Calculated properties

transition-state theory on rev-vdW-DF2//r2SCAN+rVV10 predicts that the reaction Hf(OtBu)4 → Hf(OtBu)3* + OtBu* (Hf(OtBu)4 = tetrakis(tert-butoxo)hafnium) at a full inhibitor layer of butanethiol (bound by BuSH → C4H9S* + ½ H2; 6.1 per nm²) on bare W(110) (1.48 nm² cell, gas at 10 Pa) (remark: not checked against measurements; a surface atom is drawn up, over an unknown barrier; from a constrained structure, not a true saddle; the final products' energy is unknown; with estimated vibrations) has a log10 of the net turnover frequency in s⁻¹ at 150 °C, neglecting competing reactions of -123.4, a log10 of the net turnover frequency in s⁻¹ at 250 °C, neglecting competing reactions of -101.2 and a log10 of the net turnover frequency in s⁻¹ at 350 °C, neglecting competing reactions of -86.1.
transition-state theory on r2SCAN+rVV10 predicts that the reaction SiH3(NSi2H6) → SiH2(NSi2H6)* + H* at a full inhibitor layer of aniline (bound by aniline → C6H6N* + ½ H2; 4.5 per nm²) on pristine (100) surface of TiN (1.78 nm² cell, gas at 10 Pa) (remark: not checked against measurements; assumes that the H is carried off; its electronic state is in doubt; with estimated vibrations) has a log10 of the net turnover frequency in s⁻¹ at 150 °C, neglecting competing reactions of -18.6, a log10 of the net turnover frequency in s⁻¹ at 250 °C, neglecting competing reactions of -16.0 and a log10 of the net turnover frequency in s⁻¹ at 350 °C, neglecting competing reactions of -14.0.
transition-state theory on HSE06-D3(BJ)//r2SCAN+rVV10 gives the reaction O-H* + Ru(acac)2(CO)2 → O-Ru(acac)(CO)2* + Hacac (Ru(acac)2(CO)2 = bis(acetylacetonato)dicarbonylruthenium) at a full inhibitor layer of (dimethylamino)trimethylsilane (bound by SiMe3(NMe2) + H* → SiC3H9* + C2H7N; 0.7 per nm²) on methyl-terminated amorphous SiO2 with residual OH (2.8 Si-CH3 and 1.4 OH per nm²), a model of SiOCH (1.45 nm² cell, gas at 10 Pa) (remark: not checked against measurements; from a constrained structure, not a true saddle; one patch of a glass that a learned potential made; the slab may have a lower form; the top may be a constrained point on the way into the layer; with estimated vibrations) a log10 of the net turnover frequency in s⁻¹ at 150 °C, neglecting competing reactions of -13.4, a log10 of the net turnover frequency in s⁻¹ at 250 °C, neglecting competing reactions of -10.6 and a log10 of the net turnover frequency in s⁻¹ at 350 °C, neglecting competing reactions of -9.1.
transition-state theory on HSE06-D3(BJ)//r2SCAN+rVV10 gives the reaction N-H* + RuO4 → N-RuO3(OH)* (with one of the surface's N pulled off it and onto the Ru in the product's settled form) on aminated (001) facet of monoclinic HfO2 with bridge sites occupied by NH2 at 3.8 groups/nm² and OH at 3.8 groups/nm² (1.06 nm² cell, gas at 10 Pa) (remark: r2SCAN+rVV10 missed its lab check on sticking probabilities; includes a rearrangement of the surface; the product can fall back, so it assumes a further step that takes 1 s; the slab has a lower form) a log10 of the net turnover frequency in s⁻¹ at 150 °C, neglecting competing reactions of -7.1, a log10 of the net turnover frequency in s⁻¹ at 250 °C, neglecting competing reactions of -5.6, a log10 of the net turnover frequency in s⁻¹ at 350 °C, neglecting competing reactions of -4.6 and a log10 of the net turnover frequency in s⁻¹ at 450 °C, neglecting competing reactions of -4.0.
transition-state theory on rev-vdW-DF2//r2SCAN+rVV10 predicts that the reaction [C4H9S]* + Si(OH)(OtBu)3 → OH* + [C4H9S]Si(OtBu)3 (Si(OH)(OtBu)3 = tris(tert-butoxy)(hydroxy)silane) at a full inhibitor layer of butanethiol (bound by BuSH → C4H9S* + ½ H2; 6.1 per nm²) on clean Cu(111) surface (1.48 nm² cell, gas at 10 Pa) (remark: not checked against measurements; a surface atom is drawn up, over an unknown barrier; an inhibitor lifts off the surface, over an unknown barrier; from a constrained structure, not a true saddle; the final products' energy is unknown; with estimated vibrations) has a log10 of the net turnover frequency in s⁻¹ at 150 °C, neglecting competing reactions of -49.0, a log10 of the net turnover frequency in s⁻¹ at 250 °C, neglecting competing reactions of -40.0 and a log10 of the net turnover frequency in s⁻¹ at 350 °C, neglecting competing reactions of -33.8.
transition-state theory on rev-vdW-DF2//r2SCAN+rVV10 gives the reaction [C6H5FN]* + Ru(tmm)(CO)3 → [C6H5FN]Ru(tmm)(CO)2* + CO (Ru(tmm)(CO)3 = tricarbonyl(trimethylenemethane)ruthenium) at a full inhibitor layer of FC6H4NH2 (bound by FC6H4NH2 → C6H5NF* + ½ H2; 2.5 per nm²), less one molecule per cell, on clean Ru(0001) surface (1.57 nm² cell, gas at 10 Pa) (remark: not checked against measurements; from a constrained structure, not a true saddle; with estimated vibrations) a log10 of the net turnover frequency in s⁻¹ at 150 °C, neglecting competing reactions of -10.7, a log10 of the net turnover frequency in s⁻¹ at 250 °C, neglecting competing reactions of -8.9 and a log10 of the net turnover frequency in s⁻¹ at 350 °C, neglecting competing reactions of -7.7.
transition-state theory on r2SCAN+rVV10 gives the reaction [C4H12O3Si]* + Mo(CO)6 → [C4H12O3Si]Mo(CO)5* + CO at a full inhibitor layer of butyltrihydroxysilane (bound by Si(nBu)(OH)3 → SiC4H11O3* + ½ H2; 5.2 per nm²) on clean Mo(110) surface (1.54 nm² cell, gas at 10 Pa) (remark: not checked against measurements; from a constrained structure, not a true saddle; the final products' energy is unknown; the reference layer relaxed to a lower form; with estimated vibrations) a log10 of the net turnover frequency in s⁻¹ at 150 °C, neglecting competing reactions of -56.2, a log10 of the net turnover frequency in s⁻¹ at 250 °C, neglecting competing reactions of -46.1 and a log10 of the net turnover frequency in s⁻¹ at 350 °C, neglecting competing reactions of -39.3.
transition-state theory on rev-vdW-DF2//r2SCAN+rVV10 gives the reaction N-H* + Ru(tmm)(CO)3 → N-Ru(CO)3(tmm·H)* (Ru(tmm)(CO)3 = tricarbonyl(trimethylenemethane)ruthenium) at a full inhibitor layer of pinacolborane (bound by HBpin + H* → BC6H12O2* + H2; 1.7 per nm²) on amorphous Si3N4 with 4.3 NH2 and 4.3 NH per nm² (1.16 nm² cell, gas at 10 Pa) (remark: not checked against measurements; its edge-sharing tetrahedra may be unusually reactive; one patch of a glass that a learned potential made; the product can fall back, so it assumes a further step that takes 1 s; the slab has a lower form; with estimated vibrations) a log10 of the net turnover frequency in s⁻¹ at 150 °C, neglecting competing reactions of -19.4, a log10 of the net turnover frequency in s⁻¹ at 250 °C, neglecting competing reactions of -18.3 and a log10 of the net turnover frequency in s⁻¹ at 350 °C, neglecting competing reactions of -17.5.